DFT results

| formula | space group | case | method | remark | result |
|---|---|---|---|---|---|
| Nb2SnC MAX phase | P63/mmc | - | G0W0 from r2SCAN | - | narrowing of the bands at the Fermi level by G0W0 from r2SCAN 0.00 %; occupied bandwidth by G0W0 from r2SCAN 11.13 eV; quasiparticle weight Z at the Fermi level by G0W0 from r2SCAN 0.729 |
| AuSbSe | Pca21 | - | r2SCAN+D4 | - | bulk modulus 35 GPa |
| BaSiO3 | P21/c | - | r²SCAN | - | bulk modulus 74 GPa |
| ZnV2O6 | C2/m | temperature: 300 | Boltzmann equation in PET-MAD, on a structure that the potential relaxed and DFT didn't | - | mean width of the phonons, as a share of their frequency, at 300 K by the Boltzmann equation in a learned potential 13.72 % |
| GaS2 | P-1 | - | HSE06 | - | theoretical least direct gap 2.20 eV |
| monoclinic Gd2MoO6 | - | - | HSE06, on the structure from r2SCAN+U, of the electrons alone, at long wavelengths | - | birefringence 0.074; refractive index 2.055 |
| clinopyroxene MnGeO3 | - | - | r2SCAN+U | - | free path beyond which half of the heat is carried at 300 K by the Boltzmann equation in r2SCAN+U 34.2 nm; share of the heat-carrying phonons' scattering that is by four-phonon collisions at 300 K by the Boltzmann equation in r2SCAN+U 5.8 % |
| Ta7Mo5(111) surface | P4/mmm | - | r²SCAN | - | surface energy 2.90 J/m2 |
| cubic CdO2 | Pa-3 | - | r2SCANh | - | volume 12.4 Å³/atom |
| Hf2IrPd3 | P4mm | - | r²SCAN | - | volume 16.8 Å³/atom |
| Zr2BN | Cmcm | - | phonons alone in r2SCAN, at 300 K | - | mean free path of electrons at 300 K in r2SCAN, with any correction for spin-orbit coupling 7.0 nm; phonon-limited resistivity at 300 K in r2SCAN, with any correction for spin-orbit coupling 31.73 μΩ cm |
| Sn3GeO8 | Immm | - | r²SCAN | - | formation energy -1.82 eV/atom |
| Mg3Ga2S6 | R3 | - | HSE06 | - | theoretical band gap 3.19 eV |
| 1T-CoTe2(0001) surface | - | spin-paired calculation | r2SCAN+rVV10 | - | surface energy 0.35 J/m2 |
| Rb2Pd3S4 | Fddd | - | r2SCAN+rVV10 | - | shear modulus 13 GPa; Young's modulus 34 GPa |
| LaZrTa3O11 | C2 | - | HSE06 | - | theoretical band gap 4.96 eV |
| LiSbTeO6 | R3 | temperature: 300 | Boltzmann equation in r2SCAN | - | mean lattice thermal conductivity at 300 K by the Boltzmann equation in r2SCAN 19.30 W/(m K); lattice thermal conductivity in its worst direction at 300 K by the Boltzmann equation in r2SCAN 17.35 W/(m K); ratio of the best direction's lattice thermal conductivity to the worst's at 300 K by the Boltzmann equation in r2SCAN 1.34; mean width of the phonons, as a share of their frequency, at 300 K by the Boltzmann equation in r2SCAN 1.09 %; share of the lattice thermal conductivity that is tunnelling between modes at 300 K by the Boltzmann equation in r2SCAN 1.34 % |
| CaO | - | - | r²SCAN | - | depth of absorption at 30.4 nm by TDDFT 15.8 nm; depth of absorption at 58.4 nm by TDDFT 17.2 nm; reflectance at 30.4 nm by TDDFT 3.78 %; reflectance at 58.4 nm by TDDFT 1.94 % |
| LiPN2 | I-42d | - | PBEsol, with HSE06's band energies | - | weighted hole mobility, the mobility times the density-of-states mass to the power 3/2 300 cm²/(V s); hole mobility in the basal plane, where the crystal is tetragonal, trigonal or hexagonal 49 cm²/(V s) |
| beta-NaFeO2-type LiGaSe2 | - | - | r2SCAN+rVV10 | - | lattice thermal conductivity along a at 300 K by the Boltzmann equation in r2SCAN 7.25 W/(m K); lattice thermal conductivity along b at 300 K by the Boltzmann equation in r2SCAN 6.88 W/(m K); lattice thermal conductivity along c at 300 K by the Boltzmann equation in r2SCAN 8.22 W/(m K); free path beyond which half of the heat is carried at 300 K by the Boltzmann equation in r2SCAN 123.2 nm; mean lattice thermal conductivity with one isotope of each element at 300 K by the Boltzmann equation in r2SCAN 7.70 W/(m K); share of the heat-carrying phonons' scattering that is by four-phonon collisions at 300 K by the Boltzmann equation in r2SCAN 13.8 % |
| Tm2CoIn8 | P4/mmm | - | PBEsol | - | formation energy -0.33 eV/atom |
| Sr2InNbO6 | P21/c | - | r²SCAN | - | lattice thermal conductivity in its best direction at 300 K by the Boltzmann equation in r2SCAN 3.79 W/(m K) |
| BiGa2S4 | P4/nnc | - | strained cells' stresses (r2SCAN) | - | longitudinal modulus, as AMSET was given it 51 GPa |
| ordered MgSe0.2S0.8 | R-3m | temperature: 900, bands: hse06, carriers: electrons, doping: 19 | strained cells' levels (r2SCAN, without spin-orbit coupling) | - | electrons' deformation potential 1.2 eV |
| ZrTa5C6 | C2/m | - | isotropic Eliashberg theory in r2SCAN | - | superconducting temperature by isotropic Eliashberg theory 8.5 K |
| FeIrO4 | P2/c | - | r2SCAN+U | - | largest atomic moment 3.87 μB; magnetisation 0.58 T; size of the spin polarisation at Fermi level 74 %; lead of parallel spins over the best other order 27 meV per magnetic atom |
| NaZnAs | P4/nmm | - | rev-vdW-DF2 | - | formation energy -0.43 eV/atom |
| Li2BaGeTe4 | I-42m | - | HSE06 | - | theoretical least direct gap 0.94 eV; theoretical band gap with spin-orbit coupling 0.94 eV; density 4.73 g/cm³; energy above competing phases -14 meV/atom |
| Ga2SiTe | I-42d | - | Boltzmann equation in the hybrid HSE06 | - | share of the lattice thermal conductivity that is tunnelling between modes at 300 K by the Boltzmann equation in HSE06 1.03 %; ratio of the best direction's lattice thermal conductivity to the worst's at 300 K by the Boltzmann equation in HSE06 1.15; lattice thermal conductivity in its worst direction at 300 K by the Boltzmann equation in HSE06 10.17 W/(m K); mean width of the phonons, as a share of their frequency, in HSE06 at 300 K 0.6 %; mean lattice thermal conductivity at 300 K by the Boltzmann equation in HSE06 11.18 W/(m K) |
| HgIn4Te3 | I4/mcm | - | HSE06 | - | theoretical band gap 0.00 eV |
| SrPbO2 | C2/c | - | r²SCAN | - | bulk modulus 65 GPa |
| Ba9Bi4H | I4/m | - | r2SCAN+rVV10 | the magnetic order is undecided | largest atomic moment 0.11 μB; magnetisation 0.02 T; size of the spin polarisation at Fermi level 61 % |